DFT results

At the rSCAN level, Cu4PtAl5 (P4/mmm) (on the lattice of Ir4PtAl5) shows a DOS within ~0.2 eV of EF of 0.270 states/eV per atom. According to DFT-HSE06, Pd3Zn2Al (Cmmm, No. 65) (on the lattice of Cu3Zn2Al) has a DOS within ~0.2 eV of EF of 0.288 states/eV per atom. According to DFT-PBEsol, CdZnGe2Bi4 (I-4) (-4.5% biaxial strain in the (001) plane) has a DOS within ~0.2 eV of EF of 0.145 states/eV per atom, a strain energy of 20.34 meV atom⁻¹ and a mean in-plane stress σ∥ (positive = tensile) of -2.302 GPa. At the WC level, D022-TiGa3 shows a DOS within ~0.2 eV of EF of 0.360 states/eV per atom and an average vF of 5.531 10⁵ m/s. At the LAK level, ScPdPtZn (F-43m, No. 216) shows a DOS within ~0.2 eV of EF of 0.481 states/eV per atom and an average vF of 6.260 10⁵ m/s. At the OFR2 level, Pd5Cu (P4/mmm) shows a DOS within ~0.2 eV of EF of 1.752 states/eV per atom. According to BEEF-vdW, Hf2TiN2 (R-3m, No. 166) (+2.25% shear strain between [0001] and [1-100]) (remark: doubtful: the average over energy may be far from the value at the Fermi level itself, and can even change the other way) has a DOS within ~0.2 eV of EF of 0.490 states/eV per atom. At the optPBE-vdW level, LuAg2 (I4/mmm, No. 139) shows a DOS within ~0.2 eV of EF of 0.355 states/eV per atom, an average vF of 6.565 10⁵ m/s, a Drude ħω_p (rms average over x, y and z) of 4.960 eV, an in-plane Drude plasma frequency of 5.094 eV, an unscreened plasma frequency along c of 4.682 eV and a directionally averaged resistivity–mean free path product of 15.68 10⁻¹⁶ Ω m². According to AM05, LaIrGa3 (I4mm, No. 107) (on the lattice of LaNiGa3) has a DOS within ~0.2 eV of EF of 0.558 states/eV per atom. At the WC level, Ag2Tl (Cm, No. 8) (on the lattice of Ag2Al) shows a DOS within ~0.2 eV of EF of 0.266 states/eV per atom. According to DFT-PBEsol, Sn2GeSi (Pmm2) (+0.75% biaxial strain in the (001) plane) has a DOS within ~0.2 eV of EF of 0.070 states/eV per atom, a strain energy of 0.875 meV atom⁻¹ and a mean in-plane stress σ∥ (positive = tensile) of 0.664 GPa. At the DFT-HSE06 level, RhPd3 (I4/mmm, No. 139) (on the lattice of RhCu3) shows a DOS within ~0.2 eV of EF of 0.881 states/eV per atom and an average vF of 4.245 10⁵ m/s.